1. BN (space group F-43m), vacancy of B, charge 0, spin 3/2, about Td symmetry, nucleus: B with 4 N at 1.52 to 1.58 Å, 1.52 Å from the atom with the most spin, mean of 12 alike: r2SCAN on HSE06 geometries (remark: the sign means little, as η is near 1) ¹¹B nuclear quadrupole coupling eQV_zz/h -0.35 MHz